Relaxed structures from a DFT study of a vacancy of O at the 180° domain wall on (010) in polar orthorhombic (Pca21) Hf0.5Zr0.5O2

They can include metastable forms and reference structures, such as a clean host or a free molecule. Learned potentials proposed many of the starting structures, and made any amorphous part.

The defect with the wall at one place (Hf44O175Zr44), relaxed in r2SCAN+rVV10:
263
Lattice="5.1317 5.1459 0 -5.1317 5.1459 0 -0.1282 0.0544 54.5146" pbc="T T T"
O -1.266 3.985 -0.003
O 3.865 3.985 -0.003
O -3.851 6.205 0.008
O 1.281 6.205 0.008
Hf 0.053 2.51 1.175
Zr -2.474 5.229 1.197
Zr 2.658 5.229 1.197
Hf 0.053 7.656 1.174
O -0.748 0.793 2.211
O 1.816 1.912 2.171
O -0.748 5.939 2.211
O 1.816 7.057 2.171
O -0.873 3.404 2.732
O -0.873 8.55 2.732
O -3.44 4.448 2.78
O 1.692 4.448 2.78
Zr -2.6 2.748 3.811
Zr 2.531 2.748 3.811
Hf -0.035 5.026 3.829
Hf -0.035 10.171 3.829
O -1.29 1.406 4.775
O -3.872 6.375 4.77
O 1.26 6.375 4.771
O -1.29 6.552 4.775
O 1.263 3.815 5.17
O -1.285 3.963 5.167
O 3.847 3.963 5.167
O 1.263 8.961 5.17
Hf -0.015 2.441 6.117
Zr -2.58 5.334 6.124
Zr 2.552 5.334 6.124
Hf -0.015 7.587 6.117
O -0.706 0.719 7.094
O 1.848 1.955 7.069
O -0.706 5.865 7.094
O 1.848 7.101 7.069
O -0.715 3.294 7.799
O -3.293 4.527 7.824
O 1.839 4.528 7.824
O -0.715 8.44 7.799
Zr -2.591 2.767 8.773
Zr 2.541 2.767 8.773
Hf -0.025 5.01 8.781
Hf -0.026 10.156 8.781
O -1.296 1.381 9.704
O -3.878 6.401 9.702
O 1.254 6.401 9.702
O -1.296 6.527 9.705
O 1.254 3.829 10.137
O -1.296 3.954 10.133
O 3.836 3.953 10.134
O 1.254 8.975 10.136
Hf -0.025 2.437 11.057
Zr -2.59 5.342 11.065
Zr 2.542 5.341 11.066
Hf -0.024 7.584 11.057
O -0.709 0.719 12.036
O 1.844 1.958 12.012
O -0.712 5.867 12.037
O 1.845 7.104 12.01
O -0.704 3.293 12.745
O -0.702 8.438 12.747
O -3.282 4.533 12.772
O 1.851 4.533 12.772
Zr -2.584 2.768 13.714
Zr 2.551 2.765 13.715
Hf -0.017 5.015 13.722
Hf -0.016 10.161 13.723
O -1.288 1.39 14.657
O -3.867 6.394 14.664
O 1.26 6.397 14.659
O -1.287 6.535 14.667
O 1.261 3.813 15.071
O -1.29 3.974 15.065
O 3.843 3.972 15.069
O 1.261 8.962 15.076
Hf -0.031 2.45 16.003
Zr -2.593 5.328 16.026
Zr 2.539 5.334 16.016
Hf -0.027 7.598 16.011
O -0.804 0.786 17.048
O 1.739 1.9 17.034
O 1.757 7.056 17.018
O -0.812 5.942 17.061
O -0.733 3.35 17.637
O -3.302 4.508 17.696
O 1.832 4.489 17.673
O -0.73 8.497 17.653
Zr 2.624 2.712 18.642
Zr -2.506 2.708 18.654
Hf 0.043 5.053 18.655
Hf 0.035 10.217 18.662
O -1.206 1.468 19.738
O 1.347 6.295 19.737
O -3.824 6.309 19.807
O -1.205 6.618 19.755
O 1.279 3.67 19.904
O -1.272 4.095 19.907
O 3.847 4.094 19.919
O 1.258 8.807 19.915
Zr 2.511 5.193 21.049
Hf 0.002 2.553 21.092
Zr -2.609 5.189 21.059
Hf -0.067 7.737 21.057
O -1.315 3.602 22.312
O 1.23 4.119 22.308
O -3.902 4.254 22.315
O -1.367 6.221 22.348
O 3.871 6.226 22.267
O 1.231 6.699 22.297
O -1.314 8.752 22.325
Zr -2.674 7.683 23.502
Zr -2.604 2.594 23.555
Hf -0.062 5.171 23.564
Hf 5.031 5.154 23.568
O 1.158 3.66 24.703
O -1.386 4.098 24.711
O 3.743 4.097 24.735
O 1.173 8.797 24.697
O -4.013 6.294 24.769
O -1.458 1.462 24.86
O 1.09 6.282 24.863
O -1.465 6.602 24.887
Hf -0.166 7.838 25.949
Hf -0.163 2.705 25.955
Zr 2.388 5.047 25.977
Zr -2.738 5.073 25.967
O -1.94 3.282 26.935
O 0.612 4.411 26.974
O -1.937 8.425 26.955
O 0.614 9.57 26.953
O 0.72 1.811 27.524
O -1.864 5.859 27.6
O 3.273 5.872 27.588
O 0.696 6.973 27.556
Hf -0.088 0.166 28.598
Hf -0.088 5.317 28.611
Zr -2.652 7.58 28.6
Zr 2.475 7.585 28.591
O 1.171 3.792 29.547
O -1.378 3.954 29.545
O 3.756 3.956 29.547
O 1.17 8.941 29.544
O -1.379 1.374 29.95
O -3.966 6.376 29.944
O 1.171 6.379 29.954
O -1.378 6.518 29.96
Hf -0.102 2.752 30.892
Zr -2.669 5.002 30.9
Zr 2.466 5.003 30.9
Hf -0.1 7.901 30.894
O -1.971 3.234 31.843
O -1.969 8.381 31.844
O 0.585 4.476 31.868
O 0.586 9.622 31.868
O 0.595 1.901 32.577
O -1.962 5.808 32.605
O 3.172 5.809 32.604
O 0.593 7.049 32.581
Zr -2.657 7.572 33.55
Hf -0.091 0.185 33.558
Hf -0.091 5.33 33.557
Zr 2.474 7.572 33.55
O 1.18 3.815 34.479
O -1.37 3.936 34.476
O 3.762 3.937 34.476
O 1.18 8.962 34.479
O -1.37 1.363 34.915
O -3.952 6.389 34.912
O 1.18 6.389 34.913
O -1.37 6.509 34.915
Hf -0.092 2.759 35.832
Zr -2.658 4.998 35.841
Zr 2.474 4.998 35.84
Hf -0.092 7.905 35.832
O -1.971 3.232 36.779
O 0.583 4.482 36.805
O -1.97 8.378 36.779
O 0.583 9.628 36.805
O 0.584 1.91 37.528
O 0.584 7.056 37.528
O -1.97 5.805 37.553
O 3.162 5.805 37.553
Hf -0.09 0.188 38.499
Hf -0.09 5.334 38.499
Zr -2.656 7.572 38.492
Zr 2.475 7.572 38.492
O 1.182 3.819 39.419
O -1.368 3.936 39.415
O 3.764 3.936 39.416
O 1.182 8.965 39.419
O -1.368 1.364 39.857
O -3.95 6.392 39.855
O 1.182 6.392 39.855
O -1.368 6.51 39.857
Hf -0.09 2.761 40.773
Zr -2.656 5 40.781
Zr 2.476 5 40.781
Hf -0.09 7.907 40.773
O -1.969 3.233 41.72
O 0.585 4.484 41.745
O -1.968 8.38 41.72
O 0.585 9.63 41.746
O 0.585 1.912 42.468
O -1.97 5.806 42.494
O 3.162 5.807 42.493
O 0.585 7.057 42.468
Hf -0.09 0.189 43.44
Hf -0.091 5.335 43.44
Zr -2.657 7.574 43.432
Zr 2.475 7.574 43.432
O 1.182 3.82 44.361
O -1.368 3.94 44.359
O 3.764 3.94 44.359
O 1.182 8.966 44.361
O -1.368 1.368 44.797
O -3.95 6.391 44.794
O 1.182 6.391 44.794
O -1.368 6.514 44.797
Hf -0.089 2.761 45.715
Zr -2.655 5.003 45.723
Zr 2.477 5.003 45.723
Hf -0.088 7.907 45.715
O -1.955 3.242 46.671
O 0.599 4.477 46.696
O -1.955 8.389 46.671
O 0.6 9.623 46.696
O 0.59 1.907 47.403
O -1.965 5.814 47.429
O 3.167 5.815 47.429
O 0.59 7.053 47.403
Hf -0.1 0.184 48.379
Hf -0.1 5.33 48.379
Zr -2.666 7.583 48.372
Zr 2.465 7.583 48.372
O 1.17 3.808 49.329
O -1.378 3.955 49.326
O 3.753 3.955 49.326
O 1.17 8.954 49.329
O -1.375 1.396 49.726
O -3.957 6.365 49.722
O 1.175 6.365 49.722
O -1.375 6.542 49.726
Hf -0.08 2.745 50.667
Zr -2.647 5.023 50.685
Zr 2.485 5.023 50.685
Hf -0.08 7.891 50.667
O -1.808 3.322 51.716
O -1.808 8.468 51.716
O -4.375 4.367 51.763
O 0.757 4.367 51.764
O 0.632 1.832 52.286
O -1.932 5.859 52.325
O 3.2 5.859 52.325
O 0.632 6.978 52.286
Hf -0.168 0.115 53.321
Hf -0.168 5.261 53.321
Zr -2.772 7.687 53.299
Zr 2.36 7.687 53.299
O -1.396 1.566 54.488
O 1.151 3.786 54.499
O -1.396 6.712 54.488
O 1.152 8.932 54.499

The defect with the wall at one place (Hf44O175Zr44), relaxed in r2SCAN+rVV10:
263
Lattice="5.1317 5.1459 0 -5.1317 5.1459 0 -0.1282 0.0544 54.5146" pbc="T T T"
O -1.306 3.983 0.004
O 3.825 3.983 0.004
O -3.89 6.203 0.016
O 1.242 6.203 0.016
Hf 0.014 2.507 1.183
Zr -2.514 5.226 1.205
Zr 2.618 5.226 1.205
Hf 0.014 7.654 1.183
O -0.787 0.788 2.218
O 1.776 1.908 2.18
O -0.787 5.934 2.219
O 1.776 7.054 2.18
O -0.912 3.399 2.741
O -0.912 8.545 2.741
O -3.479 4.444 2.789
O 1.653 4.444 2.789
Zr -2.641 2.744 3.82
Zr 2.491 2.744 3.82
Hf -0.076 5.021 3.838
Hf -0.076 10.167 3.838
O -1.331 1.401 4.783
O -3.913 6.37 4.779
O 1.219 6.37 4.779
O -1.331 6.547 4.783
O 1.221 3.811 5.179
O -1.327 3.958 5.176
O 3.805 3.958 5.176
O 1.221 8.957 5.178
Hf -0.057 2.436 6.126
Zr -2.622 5.329 6.132
Zr 2.51 5.329 6.132
Hf -0.057 7.582 6.126
O 1.807 1.951 7.077
O -0.747 5.859 7.102
O 4.385 5.859 7.102
O 1.807 7.097 7.077
O -0.757 3.288 7.808
O -3.335 4.522 7.833
O 1.797 4.523 7.834
O -0.757 8.434 7.809
Zr -2.634 2.762 8.781
Zr 2.498 2.762 8.781
Hf -0.069 5.004 8.79
Hf -0.069 10.15 8.79
O 1.211 1.25 9.709
O -1.339 1.374 9.711
O 1.21 6.396 9.709
O -1.339 6.519 9.712
O 1.211 3.824 10.146
O -1.339 3.946 10.143
O 3.793 3.945 10.144
O 1.211 8.971 10.146
Hf -0.067 2.429 11.065
Zr -2.633 5.336 11.073
Zr 2.499 5.336 11.073
Hf -0.067 7.576 11.065
O 1.81 1.956 12.013
O -0.744 5.854 12.039
O 4.389 5.853 12.038
O 1.811 7.103 12.012
O -0.743 3.281 12.758
O -3.322 4.53 12.785
O 1.81 4.53 12.784
O -0.742 8.427 12.759
Zr -2.633 2.763 13.723
Zr 2.499 2.763 13.723
Hf -0.067 5.003 13.732
Hf -0.066 10.149 13.732
O -1.339 1.373 14.651
O -3.918 6.397 14.654
O 1.211 6.398 14.65
O -1.34 6.519 14.654
O 1.211 3.821 15.089
O -1.34 3.947 15.082
O 3.793 3.947 15.085
O 1.211 8.971 15.091
Hf -0.071 2.429 16.005
Zr -2.634 5.333 16.017
Zr 2.498 5.335 16.016
Hf -0.068 7.578 16.007
O 1.782 1.94 16.982
O -0.756 5.86 16.982
O 4.376 5.858 16.986
O 1.797 7.098 16.963
O -0.757 3.286 17.685
O -3.322 4.534 17.731
O 1.81 4.519 17.716
O -0.746 8.434 17.694
Zr -2.624 2.756 18.668
Zr 2.514 2.753 18.669
Hf -0.059 4.997 18.661
Hf -0.055 10.157 18.672
O -1.325 1.388 19.611
O 1.219 6.374 19.612
O -1.322 6.52 19.601
O -3.917 6.377 19.68
O 1.22 3.785 20.001
O -1.322 3.971 20.012
O 3.8 3.974 20.004
O 1.21 8.929 20.017
Hf -0.062 2.441 20.974
Zr -2.637 5.317 20.975
Zr 2.487 5.316 20.953
Hf -0.096 7.585 20.95
O 4.236 5.945 22.007
O -0.928 5.958 22.049
O 1.65 6.993 21.999
O 1.723 4.37 22.548
O -0.814 3.346 22.582
O -3.375 4.491 22.605
O -0.806 8.496 22.573
Zr -2.575 7.781 23.532
Zr -2.562 2.684 23.587
Hf -0.001 5.045 23.597
Hf -0.006 10.21 23.583
O -3.794 6.278 24.642
O -1.229 1.474 24.691
O 1.332 6.261 24.659
O -1.229 6.609 24.696
O 1.222 3.63 24.822
O 3.793 4.091 24.84
O 1.216 8.791 24.842
O -1.334 4.094 24.851
Hf -0.102 2.594 26.01
Zr -2.67 5.179 26.005
Zr 2.471 5.163 25.994
Hf -0.115 7.733 26.004
O 1.178 1.536 27.231
O -1.383 3.615 27.248
O 1.162 4.144 27.234
O -3.964 4.151 27.245
O 1.169 6.684 27.24
O -1.383 8.76 27.248
O -1.384 6.224 27.261
O 3.751 6.223 27.255
Zr 2.469 2.573 28.496
Hf -0.095 5.184 28.49
Hf 5.032 5.183 28.492
Zr 2.466 7.72 28.491
O 1.137 3.675 29.643
O 1.137 8.819 29.646
O -1.415 4.104 29.651
O 3.716 4.101 29.651
O 1.044 1.154 29.803
O 1.043 6.298 29.81
O -1.509 6.617 29.828
O 3.622 6.616 29.825
Hf -0.196 2.712 30.902
Zr -2.772 5.064 30.917
Zr 2.36 5.064 30.918
Hf -0.194 7.856 30.904
O -1.982 3.284 31.884
O 3.15 3.284 31.885
O 0.574 4.428 31.911
O 0.574 9.575 31.911
O 0.654 1.839 32.505
O -1.908 5.868 32.547
O 3.223 5.869 32.547
O 0.654 6.985 32.508
Zr -2.691 7.59 33.544
Zr 2.44 7.59 33.545
Hf -0.124 0.178 33.555
Hf -0.124 5.324 33.555
O 1.136 3.803 34.495
O -1.414 3.96 34.492
O 3.718 3.96 34.492
O 1.136 8.95 34.495
O -1.414 1.379 34.905
O -3.998 6.386 34.901
O 1.134 6.386 34.901
O -1.414 6.525 34.904
Hf -0.137 2.761 35.842
Zr -2.703 5.009 35.849
Zr 2.429 5.009 35.849
Hf -0.137 7.906 35.842
O -2.006 3.241 36.791
O 0.549 4.484 36.817
O -2.006 8.387 36.791
O 0.549 9.629 36.816
O 0.556 1.909 37.528
O 0.556 7.055 37.528
O -1.998 5.815 37.554
O 3.133 5.815 37.554
Hf -0.128 0.191 38.507
Hf -0.128 5.337 38.507
Zr -2.694 7.578 38.499
Zr 2.437 7.578 38.499
O 1.143 3.821 39.428
O -1.407 3.943 39.424
O 3.725 3.943 39.425
O 1.143 8.967 39.428
O -1.407 1.369 39.863
O -3.989 6.395 39.861
O 1.143 6.395 39.861
O -1.407 6.515 39.864
Hf -0.129 2.765 40.782
Zr -2.695 5.004 40.789
Zr 2.437 5.004 40.789
Hf -0.129 7.911 40.782
O -2.007 3.237 41.729
O -2.007 8.384 41.729
O 0.547 4.487 41.754
O 0.547 9.633 41.754
O 0.547 1.914 42.476
O -2.007 5.81 42.501
O 3.125 5.811 42.501
O 0.547 7.06 42.476
Hf -0.129 0.192 43.448
Hf -0.129 5.338 43.448
Zr -2.695 7.577 43.441
Zr 2.436 7.577 43.44
O 1.143 3.822 44.37
O -1.407 3.943 44.367
O 3.725 3.943 44.367
O 1.143 8.968 44.37
O -1.407 1.371 44.805
O -3.989 6.394 44.802
O 1.143 6.394 44.802
O -1.407 6.517 44.805
Hf -0.128 2.764 45.724
Zr -2.694 5.006 45.732
Zr 2.438 5.006 45.732
Hf -0.127 7.91 45.723
O -1.994 3.244 46.679
O 0.561 4.48 46.705
O -1.994 8.39 46.679
O 0.561 9.625 46.705
O 0.55 1.909 47.412
O -2.004 5.816 47.437
O 3.128 5.816 47.437
O 0.551 7.055 47.412
Hf -0.139 0.185 48.387
Hf -0.139 5.331 48.387
Zr -2.705 7.584 48.381
Zr 2.426 7.584 48.381
O 1.131 3.809 49.337
O -1.417 3.956 49.334
O 3.714 3.956 49.334
O 1.131 8.955 49.337
O -1.414 1.396 49.735
O -3.996 6.367 49.73
O 1.135 6.367 49.73
O -1.414 6.542 49.735
Hf -0.119 2.746 50.675
Zr -2.686 5.024 50.693
Zr 2.445 5.024 50.693
Hf -0.119 7.892 50.675
O -1.85 3.321 51.723
O -1.85 8.467 51.723
O -4.417 4.369 51.77
O 0.714 4.369 51.77
O 0.591 1.834 52.296
O -1.973 5.857 52.335
O 3.159 5.858 52.334
O 0.591 6.98 52.296
Zr 2.321 2.54 53.308
Hf -0.208 5.26 53.33
Hf 4.924 5.26 53.33
Zr 2.321 7.686 53.308
O -1.436 1.563 54.498
O 1.111 3.784 54.507
O -1.436 6.709 54.498
O 1.112 8.93 54.507

The defect with the wall at one place (Hf44O175Zr44), relaxed in r2SCAN+rVV10:
263
Lattice="5.1317 5.1459 0 -5.1317 5.1459 0 -0.1282 0.0544 54.5146" pbc="T T T"
O -1.309 3.986 0.006
O 3.823 3.986 0.005
O -3.892 6.205 0.017
O 1.239 6.205 0.017
Hf 0.011 2.51 1.184
Zr -2.517 5.229 1.206
Zr 2.615 5.229 1.207
Hf 0.011 7.657 1.184
O -0.792 0.794 2.221
O 1.772 1.91 2.181
O -0.792 5.94 2.221
O 1.772 7.056 2.181
O -0.919 3.405 2.74
O -0.919 8.551 2.74
O -3.486 4.446 2.787
O 1.646 4.446 2.788
Zr -2.644 2.746 3.82
Zr 2.488 2.747 3.82
Hf -0.079 5.025 3.838
Hf -0.079 10.17 3.838
O -1.334 1.405 4.784
O -3.916 6.373 4.78
O 1.216 6.373 4.78
O -1.334 6.551 4.785
O 1.219 3.814 5.179
O -1.329 3.962 5.176
O 3.803 3.962 5.176
O 1.219 8.96 5.179
Hf -0.06 2.439 6.127
Zr -2.625 5.332 6.134
Zr 2.507 5.332 6.134
Hf -0.06 7.585 6.127
O 1.804 1.954 7.078
O -0.75 5.863 7.103
O 4.382 5.862 7.103
O 1.804 7.1 7.078
O -0.761 3.292 7.809
O -3.338 4.526 7.834
O 1.794 4.526 7.834
O -0.761 8.438 7.809
Zr -2.638 2.765 8.783
Zr 2.494 2.765 8.783
Hf -0.072 5.007 8.791
Hf -0.072 10.153 8.791
O 1.207 1.254 9.709
O -1.343 1.377 9.712
O 1.207 6.4 9.709
O -1.343 6.523 9.713
O 1.207 3.829 10.147
O -1.343 3.949 10.144
O 3.789 3.949 10.145
O 1.207 8.975 10.147
Hf -0.071 2.433 11.066
Zr -2.637 5.34 11.074
Zr 2.495 5.34 11.074
Hf -0.071 7.579 11.066
O 1.807 1.961 12.013
O -0.747 5.857 12.039
O 4.385 5.856 12.038
O 1.808 7.107 12.012
O -0.747 3.284 12.76
O -3.326 4.534 12.786
O 1.805 4.535 12.786
O -0.747 8.431 12.761
Zr -2.639 2.768 13.726
Zr 2.493 2.769 13.725
Hf -0.073 5.006 13.734
Hf -0.072 10.153 13.733
O 1.205 6.404 14.648
O -1.345 1.375 14.65
O -3.924 6.404 14.653
O -1.347 6.523 14.652
O 1.206 3.828 15.093
O -1.347 3.949 15.085
O 3.786 3.949 15.086
O 1.205 8.978 15.093
Hf -0.075 2.431 16.006
Zr -2.638 5.341 16.015
Zr 2.494 5.341 16.016
Hf -0.073 7.581 16.006
O 1.79 1.951 16.977
O -0.747 5.856 16.97
O 4.387 5.852 16.976
O 1.805 7.109 16.951
O -0.759 3.284 17.692
O -3.324 4.546 17.736
O 1.806 4.53 17.725
O -0.746 8.433 17.701
Zr -2.648 2.77 18.668
Zr 2.496 2.766 18.677
Hf -0.075 4.997 18.662
Hf -0.066 10.155 18.677
O -1.349 1.374 19.576
O 1.2 6.397 19.583
O -1.343 6.508 19.569
O -3.928 6.402 19.668
O 1.201 3.818 20.024
O -1.343 3.947 20.02
O 3.784 3.956 20.014
O 1.196 8.964 20.031
Hf -0.087 2.433 20.939
Zr 2.482 5.339 20.934
Hf -0.098 7.571 20.934
Zr -2.626 5.344 20.964
O -0.741 5.839 21.914
O 4.36 5.855 21.904
O 1.79 7.086 21.902
O -0.752 3.266 22.639
O 1.785 4.446 22.608
O -0.739 8.422 22.628
O -3.312 4.558 22.659
Zr 2.499 2.718 23.554
Zr -2.63 2.752 23.596
Hf -0.059 4.988 23.603
Hf -0.061 10.161 23.582
O -1.333 1.379 24.534
O -3.908 6.394 24.51
O 1.223 6.369 24.525
O -1.33 6.513 24.531
O 1.22 3.79 24.933
O 3.795 3.957 24.922
O 1.213 8.949 24.943
O -1.335 3.958 24.95
Hf -0.074 2.441 25.88
Zr -2.64 5.319 25.89
Zr 2.498 5.302 25.885
Hf -0.077 7.583 25.871
O 1.704 1.886 26.887
O -0.857 5.922 26.927
O 4.283 5.918 26.921
O 1.706 7.033 26.883
O -0.774 3.33 27.523
O -3.349 4.474 27.548
O 1.778 4.472 27.546
O -0.78 8.48 27.512
Zr -2.562 2.691 28.511
Zr 2.572 2.693 28.514
Hf -0.007 5.048 28.529
Hf -0.005 10.194 28.527
O -1.243 1.459 29.62
O -3.823 6.286 29.608
O 1.308 6.285 29.608
O -1.243 6.607 29.622
O 1.215 3.653 29.78
O -1.338 4.085 29.787
O 3.793 4.084 29.784
O 1.213 8.799 29.778
Hf -0.106 2.576 30.94
Zr -2.673 5.178 30.938
Zr 2.459 5.178 30.938
Hf -0.104 7.723 30.941
O 1.177 1.537 32.18
O -1.373 3.609 32.188
O -3.958 4.146 32.182
O 1.174 4.146 32.183
O -1.377 6.219 32.19
O 3.756 6.219 32.19
O 1.178 6.683 32.181
O -1.374 8.755 32.187
Hf -0.095 5.179 33.431
Hf 5.037 5.179 33.43
Zr -2.658 7.723 33.433
Zr 2.474 7.723 33.433
O 1.139 3.67 34.585
O -1.413 4.102 34.592
O 3.718 4.102 34.591
O 1.139 8.817 34.585
O -4.087 6.296 34.749
O 1.045 6.296 34.749
O -1.506 1.469 34.762
O -1.506 6.615 34.762
Hf -0.193 2.708 35.843
Hf -0.193 7.854 35.843
Zr -2.771 5.063 35.858
Zr 2.361 5.063 35.858
O -1.979 3.281 36.825
O -1.979 8.428 36.825
O 0.577 4.425 36.853
O 0.577 9.571 36.852
O 0.657 1.836 37.446
O 0.657 6.982 37.446
O -1.905 5.867 37.485
O 3.227 5.867 37.485
Hf -0.122 0.176 38.495
Hf -0.122 5.322 38.495
Zr -2.69 7.589 38.485
Zr 2.442 7.589 38.485
O 1.137 3.801 39.435
O -1.413 3.959 39.432
O 3.719 3.959 39.432
O 1.137 8.947 39.435
O -1.413 1.378 39.844
O -3.996 6.384 39.841
O 1.135 6.384 39.841
O -1.413 6.524 39.844
Hf -0.135 2.759 40.782
Zr -2.702 5.008 40.789
Zr 2.43 5.008 40.79
Hf -0.135 7.905 40.782
O -2.003 3.24 41.732
O -2.003 8.387 41.733
O 0.551 4.482 41.758
O 0.551 9.627 41.758
O 0.557 1.907 42.468
O -1.997 5.815 42.493
O 3.135 5.815 42.493
O 0.557 7.053 42.468
Hf -0.128 0.19 43.447
Hf -0.128 5.335 43.447
Zr -2.695 7.578 43.439
Zr 2.437 7.578 43.439
O 1.142 3.82 44.37
O -1.407 3.944 44.368
O 3.724 3.944 44.368
O 1.142 8.965 44.371
O -1.407 1.371 44.802
O -3.989 6.392 44.8
O 1.142 6.392 44.8
O -1.407 6.517 44.802
Hf -0.128 2.763 45.724
Zr -2.694 5.006 45.732
Zr 2.438 5.006 45.732
Hf -0.128 7.909 45.723
O -1.993 3.245 46.68
O 0.561 4.479 46.705
O -1.993 8.391 46.68
O 0.561 9.624 46.705
O 0.552 1.908 47.411
O -2.003 5.817 47.436
O 3.129 5.817 47.436
O 0.552 7.054 47.411
Hf -0.139 0.185 48.387
Hf -0.139 5.331 48.387
Zr -2.706 7.585 48.381
Zr 2.426 7.585 48.381
O 1.13 3.809 49.338
O -1.418 3.958 49.335
O 3.713 3.958 49.335
O 1.13 8.955 49.338
O -1.415 1.398 49.734
O -3.997 6.366 49.73
O 1.134 6.366 49.73
O -1.415 6.544 49.734
Hf -0.12 2.746 50.676
Zr -2.687 5.025 50.694
Zr 2.445 5.024 50.694
Hf -0.12 7.892 50.676
O -1.847 3.325 51.726
O -1.847 8.471 51.726
O -4.414 4.367 51.774
O 0.718 4.367 51.774
O 0.593 1.832 52.294
O -1.971 5.861 52.333
O 3.16 5.861 52.333
O 0.592 6.978 52.294
Zr 2.318 2.542 53.308
Hf -0.209 5.261 53.33
Hf 4.922 5.261 53.33
Zr 2.318 7.688 53.308
O -1.438 1.566 54.497
O 1.109 3.785 54.508
O -1.438 6.712 54.498
O 1.109 8.931 54.508
